compound & system & theory & remark & d(Si–Cl) of the new bond in the product [Å] & d(Ge–Cl) of the new bond in the product [Å] \\
\hline
chlorine-passivated Si$_{0.5}$Ge$_{0.5}$(100)-2×1 surface with a single Cl bonded to every dimer atom & etch step (*GeCl)(*Si)2SiCl + Cl2(g) → (*Si)2SiCl2 + *GeCl2 (Cl2 breaking the Si-Ge dimer bond), 1.22 nm² surface cell, reaction at Si breaking its 2.47 Å bond, initial-state bond distances 2.05 Å (Cl), 2.34 Å (Si), 2.36 Å (Si) and 2.47 Å (Ge) & r2SCAN+rVV10 & one random arrangement of the alloy & 2.09 & 2.23 \\